1. Al3Sc [Pm-3m], randomly placed interstitial B atoms, 5.8 per 100 lattice sites: DFT-PBEsol minimum B–B nearest-neighbor distance 2.99 Å, d_min(B–Sc) 2.18 Å, d_min(B–Al) 2.05 Å, minimum Sc–Sc nearest-neighbor distance 3.74 Å, d_min(Sc–Al) 2.76 Å, minimum Al–Al nearest-neighbor distance 2.80 Å